Crystal, Symmetry, Functional, Result
La5Au2Sn, I4/mcm, DFT-r2SCAN, avg. Bader charge (La) 1.15 e; avg. Bader charge (Au) -1.87 e; avg. Bader charge (Sn) -2.02 e
ScFePH, P4/nmm, DFT-r2SCAN, avg. Bader charge (Sc) 1.69 e; avg. Bader charge (Fe) 0.39 e; avg. Bader charge (P) -1.40 e; avg. Bader charge (H) -0.67 e
Cr2Rh3, I4/mmm, DFT-r2SCAN, avg. Bader charge (Cr) 0.83 e; avg. Bader charge (Rh) -0.55 e
HfNb3, Immm, DFT-r2SCAN, avg. Bader charge (Hf) 0.71 e; avg. Bader charge (Nb) -0.24 e
Cs2MoSCl5, I4mm, r2SCAN+U+rVV10, avg. Bader charge (Cs) 0.87 e; avg. Bader charge (Mo) 1.96 e; avg. Bader charge (S) -0.49 e; avg. Bader charge (Cl) -0.64 e
Mg3In12Bi, P4/mmm, DFT-r2SCAN, avg. Bader charge (Mg) 1.43 e; avg. Bader charge (In) -0.34 e; avg. Bader charge (Bi) -0.21 e
Y3NiIn3Sn2, P-62m, DFT-r2SCAN, avg. Bader charge (Y) 1.57 e; avg. Bader charge (Ni) -0.90 e; avg. Bader charge (In) -0.30 e; avg. Bader charge (Sn) -1.46 e
Cs6PoO6, R-3, DFT-r2SCAN, avg. Bader charge (Cs) 0.80 e; avg. Bader charge (Po) 2.87 e; avg. Bader charge (O) -1.28 e
PdSbF6, Fm-3m, DFT-r2SCAN, avg. Bader charge (Pd) 1.12 e; avg. Bader charge (Sb) 3.15 e; avg. Bader charge (F) -0.71 e
C10H7ClN4, P-1, r2SCAN+rVV10, avg. Bader charge (C) 0.16 e; avg. Bader charge (H) 0.06 e; avg. Bader charge (N) -0.44 e; avg. Bader charge (Cl) -0.25 e
Sr4Bi3, I-43d, r2SCAN+rVV10, avg. Bader charge (Sr) 1.35 e; avg. Bader charge (Bi) -1.81 e
Rb2NaHoF6, Fm-3m, DFT-r2SCAN, avg. Bader charge (Rb) 0.91 e; avg. Bader charge (Na) 0.90 e; avg. Bader charge (Ho) 2.31 e; avg. Bader charge (F) -0.84 e